DFT results

## low-density non-crystalline InGaZnO4 (mass density 5.24 g/cm³), O atom (bonded to 1 Ga and 3 Zn; 3.22 Å from the defect) at an O vacancy holding one H (charge -1; as H on metal; the missing O was bonded to 1 Ga and 2 Zn; nearest metals Zn at 1.3 Å, Zn at 1.6 Å, Ga at 1.7 Å, In at 3.1 Å and Zn at 3.5 Å)
r2SCAN meta-GGA results
remark: not checked against measurements; a learned potential made the glass; metals trap two of the electrons, and in HSE06 such forms are almost never as stable as charge +1; without the cell's charged background, about 0.2 eV higher per unit of positive charge; with the core hole its sign may differ
O 1s binding energy shift in the initial-state approximation, relative to the O mean in the pristine film: 0.26 eV
defect-induced initial-state shift in the O 1s binding energy of the same atom: -0.02 eV

## amorphous 4:2:3 indium-gallium-zinc oxide, O atom (bonded to 2 In, 1 Ga and 1 Zn; 3.24 Å from the defect) at an O vacancy holding one H (charge +1; as H on metal; the missing O was bonded to 1 In, 1 Ga and 2 Zn; nearest metals Zn at 1.9 Å, Zn at 2.0 Å, Ga at 2.9 Å, Ga at 3.0 Å and In at 3.7 Å)
r2SCAN meta-GGA results
remark: not checked against measurements; a learned potential made the glass; includes a lasting rearrangement of the glass; without the cell's charged background, about 0.2 eV higher per unit of positive charge; with the core hole its sign may differ
O 1s binding energy shift in the initial-state approximation, relative to the O mean in the pristine film: 0.50 eV
defect-induced initial-state shift in the O 1s binding energy of the same atom: -0.15 eV